Q: What does RPBE-D3//r2SCAN+rVV10 give for SiMe3(NHSiMe3) adsorbed on bare bixbyite Y2O3(111) (intact molecule, surface coverage 0.52 nm^-2) (remark: not checked against measurements)?
A: The adsorption energy (negative if bound) is -1.41 eV.

Q: What does DD-PBE0 on HSE06 geometries give for a substitutional silicon impurity at the aluminum site complexed with a substitutional lithium impurity at the aluminum site in w-AlN (charge 0, spin 1/2, about C1 symmetry, nucleus: N with 4 Al at 1.89 to 1.90 Å, 2.88 Å from the atom with the most spin)?
A: The isotropic ¹⁴N hyperfine coupling a is 3.64 MHz, the axial ¹⁴N hyperfine coupling b (A∥ = a + 2b) is 2.48 MHz, the quadrupole coupling eQVzz/h of ¹⁴N is 0.28 MHz and the net spin on the atom (in its Voronoi cell) is 0.043 electrons.